Y2LuF3Br6 (space group C2/m) was studied in HSE06+D3(BJ), where its mean electron effective mass equals 0.66 electron masses.